First-principles data

a model fitted to full electron-phonon transport (PBEsol, on bands fitted to HSE06's) gives LiAlSi3C4 in Pmn21 (carriers: holes) a p-type PF_max (averaged over directions, model fitted to full electron-phonon matrix elements) of 27 μW/(cm K²). a model fitted to full electron-phonon transport (PBEsol, on bands fitted to HSE06's, with spin-orbit coupling) predicts that LiAl3GeSb2 in No. 156 (carriers: holes) has a p-type PF_max (averaged over directions, model fitted to full electron-phonon matrix elements) of 21 μW/(cm K²). a model fitted to full electron-phonon transport (PBEsol, on bands fitted to HSE06's, with spin-orbit coupling) predicts that CuBTe2 in I-42d (carriers: holes) has a p-type PF_max (averaged over directions, model fitted to full electron-phonon matrix elements) of 54 μW/(cm K²). a model fitted to full electron-phonon transport (PBEsol, on bands fitted to HSE06's, with spin-orbit coupling) gives GeSi4S6 in No. 216 (carriers: both) a p-type PF_max (averaged over directions, model fitted to full electron-phonon matrix elements) of 5.4 μW/(cm K²). a model fitted to full electron-phonon transport (PBEsol, on bands fitted to HSE06's, with spin-orbit coupling) predicts that ZnSe in P4/nmm (carriers: both) has a p-type PF_max (averaged over directions, model fitted to full electron-phonon matrix elements) of 5.6 μW/(cm K²). a model fitted to full electron-phonon transport (PBEsol, on bands fitted to HSE06's, with spin-orbit coupling) predicts that wurtzite magnesium telluride (carriers: holes) has a p-type PF_max (averaged over directions, model fitted to full electron-phonon matrix elements) of 6.4 μW/(cm K²). a model fitted to full electron-phonon transport (PBEsol, on bands fitted to HSE06's, with spin-orbit coupling) predicts that RbAu in Fm-3m (carriers: holes) (remark: not converged) has a p-type PF_max (averaged over directions, model fitted to full electron-phonon matrix elements) of 9.3 μW/(cm K²). a model fitted to full electron-phonon transport (PBEsol, on bands fitted to HSE06's, with spin-orbit coupling) gives WMoSe3S in No. 156 (carriers: holes) a p-type PF_max (averaged over directions, model fitted to full electron-phonon matrix elements) of 71 μW/(cm K²). a model fitted to full electron-phonon transport (PBEsol, on bands fitted to HSE06's) gives VBO4 in No. 141 (carriers: holes) a p-type PF_max (averaged over directions, model fitted to full electron-phonon matrix elements) of 23 μW/(cm K²). a model fitted to full electron-phonon transport (PBEsol, on bands fitted to HSE06's, with spin-orbit coupling) gives Ag2CdSiTeS3 in Cm a p-type PF_max (averaged over directions, model fitted to full electron-phonon matrix elements) of 8.5 μW/(cm K²). a model fitted to full electron-phonon transport (PBEsol, on bands fitted to HSE06's, with spin-orbit coupling) gives boron arsenide in No. 136 (carriers: holes) a p-type PF_max (averaged over directions, model fitted to full electron-phonon matrix elements) of 68 μW/(cm K²). a model fitted to full electron-phonon transport (PBEsol, on bands fitted to HSE06's, with spin-orbit coupling) gives CaPo in Fm-3m (carriers: holes) a p-type PF_max (averaged over directions, model fitted to full electron-phonon matrix elements) of 7.0 μW/(cm K²).